crystal & system & theory & length of its Si-Si bond to the surface (before the kick) [Å] & mean Si-H bond length within the group (before the kick) [Å] & summed Bader atomic charges of the moiety before the momentum kick [e] \\
\hline
initially bare Si(100), with buckled dimers (p(2×2)), then modified (added H: 13.5 per nm²) & recoil ejection of SiH3 from the surface, kick along the outward normal to the group SiH3 as a whole, which has 1 Si-Si bond to the surface and whose Si lies 0.90 Å below the highest atom, 1.18 nm² cell at 0 K & DFT-r2SCAN & 2.35 & 1.48 & 0.07 \\